Simulation summary

At the LDA level, Zr₂V₂C₃ (C2/m) shows a DOS near EF (about ±0.2 eV) of 0.420 states/eV per atom.
At the r2SCAN level, Hf₃Sn₂ (P4/mbm) shows a DOS near EF (about ±0.2 eV) of 0.642 states/eV per atom, an arithmetic mean of the Voigt and Reuss shear moduli of 67.64 GPa, a Young's modulus (Voigt–Reuss–Hill average) of 170.9 GPa, a C11 of 216.5 GPa, a C12 of 77.61 GPa and a C13 of 85.45 GPa.
At the PBEsol level, CoPt3Ni2Si3 (Imm2) shows a DOS near EF (about ±0.2 eV) of 0.695 states/eV per atom.
According to HSE12, Ag₄Co (Ibam) has a DOS near EF (about ±0.2 eV) of 0.237 states/eV per atom, a spin polarisation near the Fermi level of 6.52 % and a largest on-site spin moment of 2.260 μB.
At the r2SCAN+rVV10 level, MnBr₂Cl (Ama2) shows a DOS near EF (about ±0.2 eV) of 0.633 states/eV per atom, a spin polarisation near the Fermi level of 100 % and a largest on-site spin moment of 3.888 μB.
According to HSE06, Mg₃Pd₄Ga₂ (P3̄m1) (+2.4% biaxial strain in the (0001) plane) has a DOS near EF (about ±0.2 eV) of 0.295 states/eV per atom and an average in-plane stress (tensile positive) of 4.613 GPa.
At the HSE06 level, Nb₂Se₃ (P2₁/m) (+3% shear strain between [001] and [010]) shows a DOS near EF (about ±0.2 eV) of 0.274 states/eV per atom, a strain energy of 3.072 meV per atom and a shear component of the stress tensor of 1.594 GPa.
At the vdW-DF2 level, Co₂Ni₂Cu₃ (Imm2) (at 4 GPa) shows a DOS near EF (about ±0.2 eV) of 1.042 states/eV per atom, a spin polarisation near the Fermi level of -67.49 % and a largest on-site spin moment of 1.510 μB.
According to r2SCAN, Pd6S (R-3m) has a DOS near EF (about ±0.2 eV) of 0.841 states/eV per atom.
According to PBEsol, Au₂SnSb₂ (R3̄m) (+3% biaxial strain in the (0001) plane) has a DOS near EF (about ±0.2 eV) of 0.506 states/eV per atom, a strain energy of 8.008 meV per atom and an average in-plane stress (tensile positive) of 1.775 GPa.
According to LDA, NbAlMo₆ (P4/mmm) has a DOS near EF (about ±0.2 eV) of 0.875 states/eV per atom.
At the LAK level, Ru₂CoAl₃ (P4/mmm) shows a DOS near EF (about ±0.2 eV) of 0.595 states/eV per atom.